compound, functional, remark, reaction energy for separately adsorbed reactants and products [eV]
surface reaction MoOBr_ads → MoO_ads + Br_ads on tetragonal MoSi2(110) terminated by both Mo and Si atoms, optB88-vdW//rev-vdW-DF2, this method puts whole depositions too far uphill, 1.20